ZrBeSi in P6₃/mmc, No. 194; DFT (PBE); net magnetic moment 0.00 μB/atom
RaOs₂O₆ in R3, No. 146; r2SCAN meta-GGA; density 8.48 g/cm³; energy above competing phases 42 meV/atom; cohesive energy 5.48 eV/atom
CoAuSe₂Br₄ in P2₁, No. 4; r2SCAN+rVV10; density 6.12 g/cm³; energy above competing phases 90 meV/atom; cohesive energy 2.76 eV/atom
MnFe2Sb3O12 in I41md; r2SCAN+U; formation energy -1.73 eV/atom
NaPbSbTe₃ in Pmn2₁, No. 31; HSE06 hybrid DFT; calculated least direct gap 0.91 eV
NaCuSc₂S₄ in R3m, No. 160; r2SCAN meta-GGA; density 3.31 g/cm³; energy above competing phases 8 meV/atom; cohesive energy 4.85 eV/atom
Ba₂Zn₂Te₃F₂ in I-4m2, No. 119; HSE06 hybrid DFT; calculated band gap 2.32 eV
ilmenite-type NiMnO3 in R-3; DFT (PBE); bulk modulus 191 GPa